Simulation summary

* BiBr3 in P21/c, #14: PBE0@PBE calculated energy band gap 4.16 eV
* CoAsTe in P213, #198, (001) facet, slab thickness = 11.8 Å: hybrid DFT (HSE06) calculated energy band gap 0.85 eV
* AlGeTe3 in P-31m, #162, sheet, number of layers: 1: HSE06+D3 calculated energy band gap 1.98 eV
* Pd2AsTe in P-6m2, #187, (11-20) facet, slab thickness = 6.0 Å: HSEsol calculated energy band gap 0.00 eV